formula, symmetry, functional, computed electronic band gap [eV]
Ru₂O₃, #167, HSE06, 0.83
GaBa₂SbO₆, #225, HSE06, 2.10
PbTe23S12O84, P1, r2SCAN+rVV10, 2.02
Cs3Ga13As10, Pm-3, HSE06, 0.24
PbTiO3, R-3, HSE06, 3.49
GaWO₆H₃, #173, HSE06, 5.00
Zn2GaPN4, P21, r²SCAN, 2.92
MgCuLiGeS₄, #82, HSE06+D3, 2.98